A surface O atom (bonded to Ga, and to Si of the adsorbate; 0.4 Å below the adsorbate-free surface's top heavy atom; one of 2 alike) beside the adsorbed product of the step O-H* + O-SiMe2(NMe2)* → (O)2SiMe2* + HNMe2 (earlier: SiMe2(NMe2)2 binds at O-H and loses NMe2 as HNMe2) on InGaZnO4 (amorphous, 6.9 surface OH per nm²) (surface concentration Γ = 0.86 nm⁻²) was studied in r2SCAN+rVV10 (remark: one small patch, and a learned potential made the glass; the surface is metastable, as it has a lower form; the product may have lower forms), where its O–Ga bond length equals 1.81 Å and its O–Si(ads) bond length equals 1.64 Å.